Simulation summary

Co2HfIn [Fm-3m] by r²SCAN → density of states within about 0.2 eV of the Fermi level 0.475 states/eV per atom, mean Fermi velocity 3.825 10⁵ m/s, spin polarisation near the Fermi level 15.45 %, largest spin moment on one atom 0.887 μB
AgCuSi [F-43m] by HSE → computed band gap 0.0 eV